First-principles data

crystal	symmetry	method	remark	energy relative to the Pmmn ordering [meV per atom]
Zr2CN	C2/c, No. 15	SevenNet-l3i5 (machine-learned potential)	-	5.095
Nb3CN2	Pmmm, No. 47	r2SCAN	doubtful: it includes the strain energy of another functional's geometry	5.257